DFT results

MoCo2CuAl4 in R-3m, no. 166 by DFT (r2SCAN) -> mean atomic volume 12.7 Å³/atom